With r2SCAN, we obtain for an O atom (bonded to 3 In at 2.06 to 2.23 Å) in InGaZnO4 (amorphous, low density, 5.53 g/cm³) (defect-free, quenched sample 7) (remark: such values missed their lab check; a learned potential made the glass) a C_Q(¹⁷O) of 4.48 MHz and an EFG asymmetry parameter η of 0.88.
With HSE06 on r²SCAN geometries, we obtain for an O atom (bonded to 2 In and 1 Ga at 1.81 to 2.13 Å) in amorphous InGaO_x (In/Ga = 3/1) (defect-free, quenched sample 1) (remark: such values missed their lab check; a learned potential made the glass) a C_Q(¹⁷O) of 5.31 MHz.
With r2SCAN, we obtain for an O atom (bonded to 1 In and 2 Zn; 3.58 Å from the defect) at interstitial H (charge -1; as H on metal; nearest metals Ga at 1.6 Å, Zn at 1.9 Å, Zn at 2.3 Å, In at 3.0 Å and Zn at 3.2 Å) in amorphous In-Ga-Zn oxide (In:Ga:Zn = 1:1:2) (remark: such values missed their lab check; a learned potential made the glass; usually not the lowest form at this charge; includes a lasting rearrangement of the glass) a C_Q(¹⁷O) of 3.58 MHz and an EFG asymmetry parameter η of 0.71.
With HSE06 on r²SCAN geometries, we obtain for an O atom (bonded to 1 In, 1 Ga and 1 Zn; 2.94 Å from the defect) at an O vacancy holding two H (charge +2; as one H on metal and a hydroxyl; the missing O was bonded to 2 In, 1 Ga and 1 Zn; nearest metals Ga at 1.7 Å, In at 2.2 Å, Zn at 2.6 Å, In at 2.7 Å and Ga at 3.7 Å) in amorphous InGaZnO_x (In/Ga/Zn molar ratio 1/3/2) (remark: such values missed their lab check; a learned potential made the glass) a C_Q(¹⁷O) of 4.90 MHz.
Calculations on an O atom (bonded to 1 In, 1 Ga and 1 Zn at 1.79 to 2.05 Å) in amorphous InGaZnO_x (In/Ga/Zn molar ratio 4/2/3) (defect-free, quenched sample 2) with HSE06 on r²SCAN geometries (remark: such values missed their lab check; a learned potential made the glass; the sign means little, as η is near 1) yield a C_Q(¹⁷O) of -3.71 MHz.
Calculations on an O atom (bonded to 3 Ga; 2.41 Å from the defect) at interstitial H (charge -1; as a hydroxyl; nearest metals Ga at 2.4 Å, Ga at 2.4 Å, Ga at 2.8 Å, Ga at 3.0 Å and Ga at 3.3 Å) in amorphous Ga2O3 with HSE06 on r²SCAN geometries (remark: such values missed their lab check; a learned potential made the glass; metals trap two of the electrons, and in HSE06 such forms are almost never as stable as charge +1; includes a lasting rearrangement of the glass) yield a C_Q(¹⁷O) of 6.29 MHz.
Calculations on an O atom (bonded to 2 In and 2 Ga; 2.92 Å from the defect) at an O vacancy holding one H (charge -1; as H on metal; the missing O was bonded to 2 In and 2 Ga; nearest metals Ga at 1.8 Å, Ga at 2.2 Å, In at 2.3 Å, In at 2.3 Å and Ga at 3.4 Å) in amorphous In-Ga-Zn oxide (In:Ga:Zn = 4:1:1) with HSE06 on r²SCAN geometries (remark: such values missed their lab check; a learned potential made the glass; the structure isn't a minimum in HSE06; it may ionize in a larger cell; metals trap two of the electrons, and in HSE06 such forms are almost never as stable as charge +1) yield a C_Q(¹⁷O) of 4.31 MHz.
Calculations on an O atom (bonded to 2 In and 2 Zn at 1.96 to 2.23 Å) in amorphous InZnO_x (In/Zn = 1/2) (defect-free, quenched sample 1) with r²SCAN with semicore states (remark: such values missed their lab check; a learned potential made the glass) yield a C_Q(¹⁷O) of -1.76 MHz.
Calculations on an O atom (bonded to 3 Ga and 1 Zn; to 2 Ga and 1 Zn without the defect; 3.24 Å from the defect) at interstitial H (charge -1; as a hydroxyl; nearest metals Ga at 2.4 Å, Zn at 2.6 Å, Ga at 2.6 Å, Ga at 2.6 Å and In at 2.9 Å) in amorphous InGaZnO_x (In/Ga/Zn molar ratio 2/1/1) with LAK on r²SCAN geometries (remark: such values missed their lab check; a learned potential made the glass; the structure isn't a minimum in HSE06; metals trap two of the electrons, and in HSE06 such forms are almost never as stable as charge +1; includes a lasting rearrangement of the glass) yield a C_Q(¹⁷O) of 4.49 MHz.
Calculations on an O atom (bonded to 4 In at 2.12 to 2.27 Å) in amorphous InGaZnO_x (In/Ga/Zn molar ratio 3/1/1) (defect-free, quenched sample 1) with r²SCAN with semicore states (remark: such values missed their lab check; a learned potential made the glass) yield a C_Q(¹⁷O) of 2.13 MHz.
With r2SCAN, we obtain for an O atom (bonded to 3 Ga at 1.80 to 2.17 Å) in amorphous GaZnO_x (Ga/Zn = 2/1) (defect-free, quenched sample 1) (remark: such values missed their lab check; a learned potential made the glass) a C_Q(¹⁷O) of 5.35 MHz and an EFG asymmetry parameter η of 0.50.
With LAK on r²SCAN geometries, we obtain for an O atom (bonded to 3 In and 1 Zn at 2.00 to 2.23 Å) in amorphous In-Zn oxide (In:Zn = 1:1) (defect-free, quenched sample 1) (remark: such values missed their lab check; a learned potential made the glass) a C_Q(¹⁷O) of -1.85 MHz.
Calculations on an O atom (bonded to 1 In, 1 Ga and 2 Zn; 2.52 Å from the defect) at an O vacancy holding two H (charge +2; as one H on metal and a hydroxyl; the missing O was bonded to 1 Ga and 3 Zn; nearest metals Ga at 1.7 Å, Zn at 2.0 Å, Zn at 2.1 Å, Zn at 2.4 Å and Ga at 3.3 Å) in amorphous InGaZnO_x (In/Ga/Zn molar ratio 1/3/6) with LAK on r²SCAN geometries (remark: such values missed their lab check; a learned potential made the glass; includes a lasting rearrangement of the glass) yield a C_Q(¹⁷O) of 3.66 MHz.
With r2SCAN, we obtain for an O atom (bonded to 1 In, 1 Ga and 2 Zn; 2.84 Å from the defect) at an O vacancy holding one H (charge +1; as H on metal; the missing O was bonded to 1 In, 2 Ga and 1 Zn; nearest metals Ga at 1.8 Å, Zn at 2.0 Å, Ga at 2.3 Å, In at 2.6 Å and In at 3.3 Å) in amorphous InGaZnO_x (In/Ga/Zn molar ratio 2/1/3) (remark: such values missed their lab check; a learned potential made the glass) a C_Q(¹⁷O) of -2.33 MHz and an EFG asymmetry parameter η of 0.38.
With HSE06 on r²SCAN geometries, we obtain for an O atom (bonded to 1 In and 2 Zn; 3.36 Å from the defect) at an O vacancy holding one H (charge +1; as H on metal; the missing O was bonded to 3 In; nearest metals In at 2.1 Å, In at 2.2 Å, In at 2.9 Å, In at 3.5 Å and Zn at 3.6 Å) in amorphous InZnO_x (In/Zn = 1/5) (remark: such values missed their lab check; a learned potential made the glass) a C_Q(¹⁷O) of 3.41 MHz.
With HSE06 on r²SCAN geometries, we obtain for an O atom (bonded to 1 In, 1 Ga and 1 Zn; 2.80 Å from the defect) at an O vacancy holding one H (charge +1; as H on metal; the missing O was bonded to 1 In, 2 Ga and 1 Zn; nearest metals Ga at 1.8 Å, Ga at 2.1 Å, In at 2.2 Å, Zn at 2.4 Å and Zn at 3.6 Å) in amorphous InGaZnO_x (In/Ga/Zn molar ratio 1/2/1) (remark: such values missed their lab check; a learned potential made the glass) a C_Q(¹⁷O) of 5.02 MHz.
Calculations on an O atom (bonded to 2 In and 1 Ga; 1.71 Å from the defect) at interstitial H (charge +1; as a hydroxyl; nearest metals Zn at 2.3 Å, Zn at 2.6 Å, In at 2.6 Å, In at 2.6 Å and Ga at 2.8 Å) in amorphous InGaZnO_x (In/Ga/Zn molar ratio 5/1/3) with LAK on r²SCAN geometries (remark: such values missed their lab check; a learned potential made the glass) yield a C_Q(¹⁷O) of 3.26 MHz.
Calculations on an O atom (bonded to 1 Ga and 3 Zn; 2.29 Å from the defect) at interstitial H (charge -1; as a hydroxyl; nearest metals Zn at 2.4 Å, Ga at 2.5 Å, Zn at 2.5 Å, Zn at 2.5 Å and Ga at 3.0 Å) in amorphous Ga-Zn oxide (Ga:Zn = 1:2) with HSE06 on r²SCAN geometries (remark: such values missed their lab check; a learned potential made the glass; metals trap two of the electrons, and in HSE06 such forms are almost never as stable as charge +1; the sign means little, as η is near 1) yield a C_Q(¹⁷O) of 2.88 MHz.
Calculations on an O atom (neighbours Ga at 1.85 Å (which has 3 O), Zn at 1.95 Å (4 O), In at 2.06 Å (6 O); 3.23 Å from the defect) at an O vacancy (charge 0; the missing O was bonded to 3 Ga; nearest metals Ga at 1.4 Å, Ga at 1.6 Å, Ga at 2.1 Å, Ga at 2.8 Å and Ga at 3.4 Å) in amorphous InGaZnO_x (In/Ga/Zn molar ratio 1/4/1) with r2SCAN (remark: such values missed their lab check; a learned potential made the glass) yield a C_Q(¹⁷O) of 5.20 MHz and an EFG asymmetry parameter η of 0.63.
With HSE06 on r²SCAN geometries, we obtain for an O atom (bonded to 1 In and 2 Zn at 2.00 to 2.10 Å) in amorphous InGaZnO_x (In/Ga/Zn molar ratio 5/1/6) (defect-free, quenched sample 2) (remark: such values missed their lab check; a learned potential made the glass) a C_Q(¹⁷O) of 3.57 MHz.
With LAK on r²SCAN geometries, we obtain for an O atom (bonded to 3 In and 1 Zn; 2.96 Å from the defect) at interstitial H (charge -1; as H on metal; nearest metals In at 1.9 Å, In at 2.0 Å, Zn at 3.1 Å, Zn at 3.3 Å and Zn at 3.5 Å) in amorphous InGaZnO_x (In/Ga/Zn molar ratio 2/1/2) (remark: such values missed their lab check; a learned potential made the glass; usually not the lowest form at this charge; includes a lasting rearrangement of the glass; the sign means little, as η is near 1) a C_Q(¹⁷O) of 2.73 MHz.
Calculations on an O atom (bonded to 1 Ga and 3 Zn; 2.83 Å from the defect) at interstitial H (charge -1; as H on metal; nearest metals Zn at 1.7 Å, Zn at 1.8 Å, Zn at 2.6 Å, Zn at 3.3 Å and Zn at 3.3 Å) in amorphous GaZnO_x (Ga/Zn = 1/5) with r2SCAN (remark: such values missed their lab check; a learned potential made the glass; usually not the lowest form at this charge) yield a C_Q(¹⁷O) of 2.91 MHz and an EFG asymmetry parameter η of 0.86.
Calculations on an O atom (bonded to 3 In; 3.55 Å from the defect) at an O vacancy holding one H (charge -1; as H on metal; the missing O was bonded to 3 In; nearest metals In at 2.1 Å, In at 2.2 Å, In at 2.4 Å, Ga at 2.9 Å and In at 3.5 Å) in amorphous InGaZnO_x (In/Ga/Zn molar ratio 10/1/1) with r2SCAN (remark: such values missed their lab check; a learned potential made the glass; it may ionize in a larger cell; metals trap two of the electrons, and in HSE06 such forms are almost never as stable as charge +1; includes a lasting rearrangement of the glass) yield a C_Q(¹⁷O) of 5.18 MHz and an EFG asymmetry parameter η of 0.44.
With r2SCAN, we obtain for an O atom (of a hydroxyl; neighbours Ga at 1.95 Å (which has 5 O), In at 2.37 Å (4 O), In at 2.39 Å (6 O); H at 0.983 Å; 0.98 Å from the defect) at interstitial H (charge -1; as a hydroxyl; nearest metals Ga at 2.5 Å, In at 2.7 Å, Ga at 2.8 Å, In at 3.1 Å and Ga at 3.3 Å) in amorphous InGaO_x (In/Ga = 1/1) (remark: such values missed their lab check; a learned potential made the glass; it may ionize in a larger cell; metals trap two of the electrons, and in HSE06 such forms are almost never as stable as charge +1; includes a lasting rearrangement of the glass) a C_Q(¹⁷O) of -4.95 MHz and an EFG asymmetry parameter η of 0.54.
With r2SCAN, we obtain for an O atom (neighbours Zn at 1.95 Å (which has 4 O), In at 2.04 Å (5 O), In at 2.08 Å (5 O); 3.53 Å from the defect) at an O vacancy holding one H (charge -1; as H on metal; the missing O was bonded to 1 In, 1 Ga and 2 Zn; nearest metals Zn at 1.9 Å, Ga at 1.9 Å, Zn at 2.4 Å, In at 3.2 Å and Ga at 3.4 Å) in amorphous InGaZnO_x (In/Ga/Zn molar ratio 3/1/2) (remark: such values missed their lab check; a learned potential made the glass; it may ionize in a larger cell; metals trap two of the electrons, and in HSE06 such forms are almost never as stable as charge +1) a C_Q(¹⁷O) of 5.46 MHz and an EFG asymmetry parameter η of 0.14.
With LAK on r²SCAN geometries, we obtain for an O atom (bonded to 3 Ga; to 4 Ga without the defect; 2.28 Å from the defect) at an O vacancy (charge 0; the missing O was bonded to 3 Ga; nearest metals Ga at 1.5 Å, Ga at 1.9 Å, Ga at 2.5 Å, Ga at 3.1 Å and Ga at 3.5 Å) in amorphous GaZnO_x (Ga/Zn = 5/1) (remark: such values missed their lab check; a learned potential made the glass) a C_Q(¹⁷O) of 4.77 MHz.
With LAK on r²SCAN geometries, we obtain for an O atom (of a hydroxyl; neighbours Ga at 1.89 Å (which has 4 O), Zn at 2.05 Å (3 O), Zn at 2.26 Å (5 O); H at 0.976 Å; 0.98 Å from the defect) at interstitial H (charge -1; as a hydroxyl; nearest metals Zn at 2.4 Å, Zn at 2.5 Å, Ga at 2.5 Å, Ga at 2.8 Å and In at 3.2 Å) in amorphous In-Ga-Zn oxide (In:Ga:Zn = 1:1:4) (remark: such values missed their lab check; a learned potential made the glass; it may ionize in a larger cell; metals trap two of the electrons, and in HSE06 such forms are almost never as stable as charge +1; includes a lasting rearrangement of the glass) a C_Q(¹⁷O) of -5.55 MHz and an EFG asymmetry parameter η of 0.43.
Calculations on an O atom (bonded to 2 In and 1 Ga; to 3 In and 1 Ga without the defect; 3.89 Å from the defect) at interstitial H (charge +1; as a hydroxyl; nearest metals In at 2.5 Å, In at 2.7 Å, In at 2.7 Å, In at 2.7 Å and Zn at 2.7 Å) in amorphous InGaZnO_x (In/Ga/Zn molar ratio 2/2/1) with r2SCAN (remark: such values missed their lab check; a learned potential made the glass; includes a lasting rearrangement of the glass) yield a C_Q(¹⁷O) of 4.37 MHz and an EFG asymmetry parameter η of 0.64.